Simulation summary

- Mg6Cd9BiSe14 (space group Cm): GGA-PBEsol (remark: doubtful) largest spin moment on one atom 0.056 μB
- ordered CdSn0.5Si0.5As2 (space group I-4): r2SCAN meta-GGA hole mass (harmonic mean over directions) 0.115 m_e
- FeAl6Ge2 (space group P-62m): PBEsol+DMFT largest lasting moment of a d shell in the paramagnet 0.172 μB, largest instantaneous moment of a d shell 1.604 μB, mass enhancement of the quasiparticles 1.122
- ordered Hf0.5Ti0.5VSe4 (space group C2/m): HSE06+D3(BJ) net magnetic moment 0.2 μB/atom
- HfCo2P2 (space group P-3m1), (11-20) surface, 12.7 Å film: r2SCAN+rVV10 surface energy 2.3 J/m2
- Ag2HgSnSe2Te2 (space group Fmm2): MS-B86bl density of states within about 0.4 eV of the Fermi level 0.145 states/eV per atom
- Pb7GaSn (space group P312): optB86b-vdW calculated band gap 0.0 eV
- SrCa2Al (space group P4mm): AM05 (remark: doubtful: it includes the strain energy of another functional's geometry) formation energy -0.1 eV/atom
- SrNi2As2O8 (space group R-3), neutral arsenic-on-nickel antisite (As_Ni), 52-atom host supercell: r2SCAN meta-GGA mean outward shift of the defect site's first shell of neighbours 0.096 Å, largest shift of a host atom 0.169 Å
- In2GaAl3N6 (space group Pm), neutral N vacancy (site 2 of 6), 24-atom cell, from the pure elements: GGA-PBEsol formation energy 3.0 eV
- ordered Sr0.5Ca0.5Y2S4 (space group R3m), neutral oxygen in an interstitial position (O_i), 28-atom host supercell: OFR2 calculated widest gap near the Fermi level 2.582 eV, calculated gap between filled and empty levels 2.582 eV
- Au2Ag3 (space group C2/m): HSE12s (remark: doubtful: the k-mesh, or the interpolation on it, may be too coarse) density of states within about 0.4 eV of the Fermi level 0.215 states/eV per atom
- Hf3InN (space group Cmcm), neutral Hf vacancy (14-fold site), 30-atom cell: HSE06 hybrid DFT density of states within about 0.4 eV of the Fermi level 0.386 states/eV per atom
- PdAg2 (space group Pnma): HSE06 hybrid DFT density of states within about 0.4 eV of the Fermi level 0.229 states/eV per atom
- (100)-oriented SrIr2Ge2 surface (space group I4/mmm), 4.2 Å slab: r2SCAN meta-GGA (remark: doubtful) density of states within about 0.2 eV of the Fermi level 0.495 states/eV per atom
- Ni2AuSn2 (space group P3m1), (11-20) surface, 4.3 Å film: SevenNet-0 (machine-learned potential) surface energy 0.8 J/m2
- (101)-oriented BaRuP surface (space group P4/nmm), 11.2 Å slab: r2SCAN meta-GGA work function 3.1 eV
- (010)-oriented ordered In0.5Al0.5N surface (space group Pna21), 10.0 Å slab: HSE06 hybrid DFT mean distance to the nearest neighbour 1.915 Å, distance between the film's outermost nuclei 8.568 Å, shortest distance between two atoms 1.789 Å
- (100)-oriented Cu2BSe3 surface (space group Cmc21), 5.5 Å slab: GGA-PBEsol calculated band gap 0.0 eV
- Mn3Sn2Se2 (space group R-3m), substitutional antimony on the tin site (Sb_Sn) (12-fold site), 1 of 8 replaced: r2SCAN meta-GGA density of states within about 0.4 eV of the Fermi level 0.578 states/eV per atom, spin polarisation near the Fermi level -2.65 %, net spin moment of the cell 31.96 μB, largest spin moment on one atom 2.890 μB
- K2Li4AsSb (space group Pmm2), Sr substituting for K (site 2 of 2), 1 in 8: GGA-PBEsol (remark: doubtful: the moment doesn't fit the electron count, so bands are partly filled on this k-mesh) net spin moment of the cell 0.704 μB, largest spin moment on one atom 0.070 μB
- 9R perovskite BaSiO3: SevenNet-0 (machine-learned potential) volume 12 Å³/atom
- (001)-oriented Zr2VMnGe2 surface (space group P-4m2), 14.1 Å slab: GGA-PBEsol mean distance to the nearest neighbour 2.586 Å, distance between the film's outermost nuclei 11.65 Å, shortest distance between two atoms 2.523 Å
- SrLaPt2P2 (space group P63/mmc), neutral phosphorus-on-platinum antisite (P_Pt), 36-atom host supercell: MS0 density of states within about 0.4 eV of the Fermi level 0.319 states/eV per atom